DFT results

## [Y(C2H4O7P2)(H2O)4]− in water, capped trigonal prismatic, singlet, ligand bound by 3 phosphoryl O, protonated at alcohol O; ligand, in any protonation state: 1-hydroxyethane-1,1-diphosphonate
B3LYP-D4/C-PCM with no outer waters results
shortest Y–O(phosphoryl) bond length: 2.226 Å
longest Y–O_phosphoryl bond length: 2.337 Å
shortest yttrium–water bond length: 2.388 Å
maximum Y–O(water) bond length: 2.419 Å